{"compound": "amorphous InGaZnO4 of low density (4.75 g/cm³)", "system": "O atom (bonded to 1 In and 2 Zn; 3.90 Å from the defect) at interstitial H (charge -1; as H on metal; nearest metals Zn at 1.6 Å, In at 2.5 Å, Zn at 2.7 Å, Zn at 3.0 Å and In at 3.1 Å)", "method": "LAK on r2SCAN geometries", "remark": "such values missed their lab check; a learned potential made the glass; usually not the lowest form at this charge; includes a lasting rearrangement of the glass", "¹⁷O quadrupolar coupling constant C_Q [MHz]": 5.15}